Calculated properties

DFT (PBE) run on B3PAsSb (P3m1, trigonal) finished: volume = 15 Å³/atom
SevenNet-0 (machine-learned potential) run on MnFePtNi9 (P4mm), +1% biaxial strain in the (110) plane finished: energy relative to the unstrained cell = 2.083 meV/atom, mean in-plane stress, positive in tension = 2.909 GPa
optB86b-vdW run on In2GaPSb2 (I-4m2, tetragonal) (remark: without LO-TO splitting) finished: top optical phonon = 278 cm-1
LDA (VWN) run on PdSTe (P3m1, trigonal), on the lattice of HfSTe finished: density of states within about 0.2 eV of the Fermi level = 0.370 states/eV per atom, mean Fermi velocity = 2.843 10⁵ m/s
GW (G0W0 from PBE) run on CdI2-type MgCl2 finished: computed band gap = 8.1 eV; vs observed: MgCl2 (R-3m): band gap 9.2 eV
DFT (PBEsol) run on ordered GaP0.5As0.5 (Pmn2_1, orthorhombic) finished: lattice constant a = 3.910 Å, lattice constant b = 6.772 Å, lattice constant c = 6.438 Å, density = 4.780 g/cm³, mean distance to the nearest neighbour = 2.376 Å
DFT (PBEsol) run on Mg2Cd4S3Se3 (P3m1, trigonal) finished: energy of formation = -0.8 eV/atom
WC run on TaWN2 (Imm2), +6.75% shear strain between [100] and [001] finished: computed band gap = 0.0 eV
PBEsol+U run on InFe3O6 (R3) finished: net moment = 0.5 μB/atom
PET-OMAD-S (machine-learned potential) run on hcp Hf (P63/mmc), +0.75% biaxial strain in the (10-10) plane (remark: without LO-TO splitting) finished: top optical phonon = 109 cm-1
PET-MAD-S 1.6 (machine-learned potential) run on Zr4Ge3Sn (P3m1) finished: elastic constant C44 = 45.98 GPa
r2SCAN+rVV10 run on NbWS2Se2 (P-6m2, hexagonal) finished: density of states within about 0.2 eV of the Fermi level = 0.473 states/eV per atom